Simulation summary

CdZnSSe (Cm, no. 8), (001) plane strained biaxially by -1%
functional: DFT-PBEsol
remark: without LO-TO splitting
highest Γ-point phonon frequency: 302 1/cm

VTl2F4 (I4/mmm), +2.4% biaxial strain in the (001) plane, other dimensions held
functional: DFT-PBEsol
computed band-gap energy: 0.0 eV

In2Ni4Ir2BC (I4/mmm, no. 139)
functional: MACE-MPA-0 (machine-learned potential)
E_f: -0.1 eV atom⁻¹

Cs2Rb2AuIBr2 (Cmmm)
functional: hybrid DFT (HSE06)
remark: doubtful: it includes the strain energy of another functional's geometry
Cs2Rb2AuBr3–Cs2Rb2AuI3 mixing energy (Cmmm endmembers as reference): 10.23 meV atom⁻¹

hexagonal TiZnO3, uniaxial strain ε = +0.75% along [0001]
functional: PET-OMat-S+D3(BJ) (machine-learned potential)
total energy per atom referenced to zero strain: 0.354 meV atom⁻¹
uniaxial stress (+ tensile, − compressive): 1.395 GPa

HfNbCAl (P63mc)
functional: DFT (r2SCAN)
ρ(300 K): 20 μΩ cm

AgCuZr4 (P4/mmm, no. 123)
functional: hybrid DFT (HSE06)
computed band-gap energy: 0.0 eV

GaInCuKTe4 (I-4, no. 82)
functional: HISS+SOC
remark: doubtful: it relaxed to a cell whose proportions differ from the given one's by over 8%
CBM effective mass: 0.13 m_0

AgCuV10 (C2/m, no. 12)
functional: DFT (r2SCAN)
D(E) averaged from about 0.4 eV below to about 0.4 eV above EF: 1.038 states/eV per atom
ω_max(Γ) of the simulation cell: 302.4 1/cm

BiGaZn2O6 (R3, no. 146)
functional: DFT-PBEsol
remark: doubtful: the gap is so narrow that the bands may be inverted
mh* (harmonic average over directions): 2.278 m_0

IrPbNaH6 (P3m1, no. 156)
functional: DFT-PBEsol
CBM effective mass: 0.63 m_0

Al3NPAs (P3m1, no. 156), uniaxial strain ε = +2% along [1-100]
functional: r2SCAN+D4
total energy per atom referenced to zero strain: 1.812 meV atom⁻¹
uniaxial stress (+ tensile, − compressive): 1.421 GPa

Na2Mg2PBi (P4mm, no. 99)
functional: DFT-PBEsol
cell volume per atom: 25 Å^3/atom

Al2LiS3I (Cm, no. 8)
functional: DFT (r2SCAN)
CBM effective mass: 0.51 m_0

Fe5Ga (C2/m)
functional: hybrid DFT (HSE06)
cell volume per atom: 13 Å^3/atom

Ga2InMg9 (P4/mmm, no. 123)
functional: DFT-PBEsol
D(E) averaged from about 0.4 eV below to about 0.4 eV above EF: 0.402 states/eV per atom